Pb5HgSe6 in C2/m, ε_biax = -1.5% in the (001) plane
functional: PET-OMAD-S (machine-learned potential)
energy relative to the unstrained cell: 1.972 meV/atom
mean in-plane stress, positive in tension: -0.796 GPa

Fe3Ni5 in R-3m, +1.6% (0001) biaxial strain, out-of-plane dimension fixed
functional: MEAM (force field)
energy relative to the unstrained cell: 7.527 meV/atom
mean in-plane stress, positive in tension: 6.345 GPa

CuO in Cmce, -0.5% uniaxial strain parallel to [100]
functional: MACE-MPA-0 (machine-learned potential)
remark: doubtful: it relaxed to a cell whose proportions differ from the given one's by over 8%
energy relative to the unstrained cell: 0.245 meV/atom
uniaxial stress, positive in tension: -1.411 GPa

ZrNi3Ge2Si2 in Pm, +1.8% shear strain between [010] and [100]
functional: SevenNet-l3i5 (machine-learned potential)
energy relative to the unstrained cell: 0.689 meV/atom
shear stress: 0.834 GPa

Nb3W4Mo in P4/mmm, -2% uniaxial strain parallel to [110]
functional: PET-OMat-S (machine-learned potential)
energy relative to the unstrained cell: 4.280 meV/atom
uniaxial stress, positive in tension: -4.103 GPa

GaAl2As3 in P3m1, ε_biax = +3.6% in the (0001) plane
functional: HSE06
remark: doubtful: two programs disagree under PBEsol
energy relative to the unstrained cell: 28.79 meV/atom

SnGe4Se5 in Immm, -1% uniaxial strain along [001]
functional: PBEsol
energy relative to the unstrained cell: 0.649 meV/atom
uniaxial stress, positive in tension: -0.865 GPa

Mn2FeCo4Ni5 in Pmm2, +1.5% biaxial strain in the (001) plane
functional: MEAM (force field)
energy relative to the unstrained cell: 3.655 meV/atom
mean in-plane stress, positive in tension: 3.384 GPa